DFT results

crystal	system	theory	remark	result
amorphous Al2O3 on β-Ga2O3(-201)	Al atom (bonded to 2 F at 1.78 to 1.92 Å and 3 O at 1.78 to 1.83 Å; bonded to the added F; 0.6 Å into the amorphous Al2O3 from the interface) at an O vacancy with added 2 F (charge 0; 0.9 Å into the amorphous Al2O3 from the interface) in a stack	HSE06 ΔSCF	atoms' shifts narrowly missed their lab check; one small model of the interface; the glass has partly ordered; the frozen core made Al's shifts 12% off in test molecules	Al 2p XPS peak shift toward higher binding energy from the average position inside the amorphous Al₂O₃ before the defect is introduced 0.51 eV
a-Al₂O₃ on a-InGaZnO₄	Al atom (bonded to 4 O at 1.76 to 2.19 Å and 1 S at 2.16 Å; bonded to the added S; 3.1 Å into the amorphous Al2O3 from the interface) at an O vacancy with added S (charge 0; 5.3 Å into the amorphous Al2O3 from the interface) in a stack	PBEsol ΔSCF on HSE06 geometries	atoms' shifts narrowly missed their lab check; one small model of the interface; the frozen core made Al's shifts 12% off in test molecules	Al 2p chemical shift relative to the same atom in the absence of the defect -0.30 eV; initial-state contribution to the Al 2p core-level shift relative to the same atom without the defect -0.01 eV; screening part of the defect-induced Al 2p core-level shift (same atom, with vs. without the defect) -0.29 eV